Calculated properties

Calculations on BiPO4 (space group P21/m) with DFT (r2SCAN) yield an electronic permittivity of 3.79, an ionic permittivity of 18.7, a refractive index of 1.95, a birefringence of 0.118, a reflectance below the gap of 0.103 and an electronic polarisability of 9.37 Å³ per formula unit. With HSE06 + SOC, we obtain for electrons in trigonal Sr2Zn2O2TeS (space group P3m1, trigonal) a Seebeck coefficient at 900 K (doping 1e+18 per cm³) of -494 μV/K, a Seebeck coefficient at 900 K (doping 1e+19 per cm³) of -299 μV/K and a Seebeck coefficient at 900 K (doping 1e+20 per cm³) of -123 μV/K. With r2SCAN+U, we obtain for tetragonal CrSnSbO6 (space group P4_2nm, tetragonal) an energy above hull of 0.0 meV/atom, a density of 6.38 g/cm³ and a formation energy with spin-orbit coupling of -1.984 eV/atom. Calculations on LaMg2VN4 (space group Pmn21) with DFT (r2SCAN) yield an isochoric specific heat at 298 K of 0.499 J/(g K). With r2SCAN and r2SCAN+rVV10, we obtain for orthorhombic silver aluminum telluride (space group Pmn2_1, orthorhombic) an electronic permittivity of 8.85, an ionic permittivity of 2.01, a refractive index of 2.97, a birefringence of 0.046, a reflectance below the gap of 0.247 and an electronic polarisability of 21.1 Å³ per formula unit. With r2SCAN + SOC, we obtain for rhombohedral cadmium selenide (space group R3m, rhombohedral) (remark: The undoped crystal's own electrons and holes change the coefficient by 10 μV/K or more up to 10¹⁸ per cm³ at 900 K, and the second set's often at heavier doping and lower temperature too. Those values hang on the gap, and on giving electrons and holes the same relaxation time. r2SCAN usually makes a gap too narrow. HSE06 gives these bands a gap of 1.44 eV) a undoped Seebeck coefficient (a, 600 K) of -665 μV/K, a undoped Seebeck coefficient (a, 900 K) of -442 μV/K, a undoped Seebeck coefficient (c, 600 K) of -688 μV/K and a undoped Seebeck coefficient (c, 900 K) of -464 μV/K. With r2SCAN+rVV10, we obtain for monoclinic aluminum selenide (space group Cc, monoclinic) (300 K) a lattice thermal conductivity of 6.9 W/(m K), an isotopically pure lattice thermal conductivity of 7.2 W/(m K), a lattice thermal conductivity in 100 nm grains of 3.8 W/(m K), a lattice thermal diffusivity of 4.6 mm²/s, an isochoric heat capacity of 1.50 MJ/(m³ K) and a heat capacity weighted anharmonic linewidth percent of frequency of 0.80. With DFT (r2SCAN), we obtain for Ti2GeSi3 (space group Pmmn) (at 600 K) a median speed (heat carriers along the worst direction) of 3.2 km/s and a median lifetime (heat carriers along the worst direction) of 9.9 ps.